Computed values

## NbTiSr$_2$O$_6$ (space group #123), on the lattice of Sr2ZrNbO6
SCAN results
mean density of states in a window of roughly ±0.2 eV centred on E$_F$: 0.237 states/eV per atom

## Ga$_3$LiLa (space group #119), on the lattice of LaCuGa3
LDA results
mean density of states in a window of roughly ±0.2 eV centred on E$_F$: 0.308 states/eV per atom

## TiTaC2 (space group R-3m)
PBEsol results
mean density of states in a window of roughly ±0.2 eV centred on E$_F$: 0.292 states/eV per atom
mean carrier speed at the Fermi energy: 6.787 10⁵ m/s

## VTi$_4$CN$_4$ (space group #71), -0.5% biaxial strain in the (001) plane
PBE results
mean density of states in a window of roughly ±0.2 eV centred on E$_F$: 0.464 states/eV per atom

## Mn$_2$ScYO$_6$ (space group #164)
LDA results
mean density of states in a window of roughly ±0.2 eV centred on E$_F$: 0.146 states/eV per atom
DOS spin polarization near E$_F$: -28.63 %
highest spin magnetic moment among all atomic sites: 3.170 μ_B

## ordered TiW0.5Mo0.5Si2 (space group Pmm2), under biaxial strain of -3% in the (001) plane
PBE results
mean density of states in a window of roughly ±0.2 eV centred on E$_F$: 0.477 states/eV per atom

## Cs2PbClF6 (space group Fm-3m)
TPSS results
mean density of states in a window of roughly ±0.2 eV centred on E$_F$: 0.933 states/eV per atom

## Co$_6$NbTa (space group #123), -2% uniaxial strain along [100]
PBEsol results
mean density of states in a window of roughly ±0.2 eV centred on E$_F$: 0.995 states/eV per atom
strain energy: 4.313 meV/atom
tension-positive uniaxial stress: -5.703 GPa

## PdCuAuSn (space group Pmm2), -3.6% biaxial strain in the (100) plane
RPBE results
mean density of states in a window of roughly ±0.2 eV centred on E$_F$: 0.351 states/eV per atom

## TaVCN (space group P3m1), +4.5% biaxial strain in the (10-10) plane
PBE results
mean density of states in a window of roughly ±0.2 eV centred on E$_F$: 0.737 states/eV per atom
mean carrier speed at the Fermi energy: 2.604 10⁵ m/s
strain energy: 80.97 meV/atom
average in-plane normal stress (+ tensile, − compressive): 25.74 GPa

## TaNb2W4Al (space group P4/mmm)
LDA results
mean density of states in a window of roughly ±0.2 eV centred on E$_F$: 0.899 states/eV per atom

## Pt$_4$GeSi$_3$ (space group #6), +1% biaxial strain in the (010) plane
PBE+rVV10L results
mean density of states in a window of roughly ±0.2 eV centred on E$_F$: 0.239 states/eV per atom

## TiZrN$_2$ (space group #187), +0.75% biaxial strain in the (0001) plane
SCAN results
mean density of states in a window of roughly ±0.2 eV centred on E$_F$: 0.269 states/eV per atom
strain energy: 2.700 meV/atom
average in-plane normal stress (+ tensile, − compressive): 4.523 GPa

## PdO$_2$ (palladium dioxide) (space group #141)
PBE results
mean density of states in a window of roughly ±0.2 eV centred on E$_F$: 0.558 states/eV per atom
total energy with respect to the rutile-type structure: 122.6 meV/atom

## Ni$_3$Pt$_3$Ge$_2$Si (space group #6), -4.5% biaxial strain in the (001) plane, other dimensions held
PBEsol results
mean density of states in a window of roughly ±0.2 eV centred on E$_F$: 0.227 states/eV per atom
strain energy: 87.46 meV/atom
average in-plane normal stress (+ tensile, − compressive): -25.84 GPa

## Al2O2Te (space group I4/mmm)
PBE results
mean density of states in a window of roughly ±0.2 eV centred on E$_F$: 0.336 states/eV per atom

## AgMo (space group #65)
LAK results
mean density of states in a window of roughly ±0.2 eV centred on E$_F$: 0.730 states/eV per atom
mean carrier speed at the Fermi energy: 5.532 10⁵ m/s

## Au (space group Fm-3m)
rSCAN results
mean density of states in a window of roughly ±0.2 eV centred on E$_F$: 0.269 states/eV per atom
mean carrier speed at the Fermi energy: 14.27 10⁵ m/s
arithmetic mean of the Voigt and Reuss shear moduli: 21.00 GPa
E$_{VRH}$: 60.28 GPa
C$_{11}$: 172.3 GPa
C$_{12}$: 147.8 GPa
experimental value: shear modulus 28.2 GPa (polycrystal), Young's modulus 79 GPa (fcc, 293 K, annealed), C11 186 GPa (fcc, single crystal, 298 K), C12 163 GPa (fcc, 298 K)

## SnGe (space group #119), at 6 GPa
PBEsol results
mean density of states in a window of roughly ±0.2 eV centred on E$_F$: 0.391 states/eV per atom
mean carrier speed at the Fermi energy: 13.27 10⁵ m/s

## Nb$_3$Zr$_2$N$_5$ (space group #166), on the lattice of Ti2Nb3N5
PBE results
mean density of states in a window of roughly ±0.2 eV centred on E$_F$: 0.389 states/eV per atom

## Ti$_2$HfSi$_3$ (space group #65), at 12 GPa
PBEsol results
remark: doubtful
mean density of states in a window of roughly ±0.2 eV centred on E$_F$: 0.454 states/eV per atom

## Pd$_5$Ca (space group #191)
vdW-DF-cx results
mean density of states in a window of roughly ±0.2 eV centred on E$_F$: 0.880 states/eV per atom

## Te$_2$O$_3$Se$_3$ (space group #35), at 4 GPa
r2SCAN+rVV10 results
mean density of states in a window of roughly ±0.2 eV centred on E$_F$: 0.580 states/eV per atom

## AlBNSb (space group #8), -0.75% uniaxial strain along [010]
LAK results
mean density of states in a window of roughly ±0.2 eV centred on E$_F$: 0.210 states/eV per atom